Computed values

Crystal & Space group & Case & Functional & Result \\
\hline
Mg3Sr4F14 & P-62m & - & r²SCAN & CBM effective mass 0.55 m_0 \\
Zn3Rh4La2 & Cmce & - & r²SCAN & La-site Vzz 4.77 ×10²¹ V/m²; ηQ(La) 0.11; La NQCC (absolute value) 23.7 MHz; maximum lanthanum nuclear quadrupole resonance (NQR) frequency 5.08 MHz \\
Zn2LiCsH6 & C2/c & - & r²SCAN & mh* (2° from c*) 1.0 m_0; effective hole mass parallel to b 1.2 m_0; effective mass of holes at 2° to the a-axis 5.9 m_0 \\
Ti3Co2Pt & P4/mmm & - & r²SCAN & elastic constant C11 233 GPa; elastic constant C12 149 GPa; elastic constant C13 135 GPa; elastic constant C33 259 GPa; elastic constant C44 80.0 GPa; elastic constant C66 76.3 GPa \\
Na5CrBr8 & Cmmm & - & r²SCAN+U+rVV10 & average volume per atom 28 Å³/atom \\
RuCoMn2 & P4/mmm & Ru-99 Moessbauer spectrometry & r²SCAN & isomer shift at Ru nuclei with respect to a metallic Ru absorber -0.03 mm/s; electric quadrupole interaction parameter eQV_zz for ruthenium -0.07 mm/s; Ru-site Vzz -0.91 ×10²¹ V/m²; ηQ(Ru) 0.00 \\
Rb2ThB2O6 & R-3m & - & r²SCAN & valence-band separation Ev1 − Ev2 0.31 eV \\
TiSe3 & P21/m & - & r²SCAN+rVV10 & Ti-site Vzz 0.51 ×10²¹ V/m²; ηQ(Ti) 0.54; Ti NQCC (absolute value) 3.04 MHz; maximum titanium nuclear quadrupole resonance (NQR) frequency 0.630 MHz \\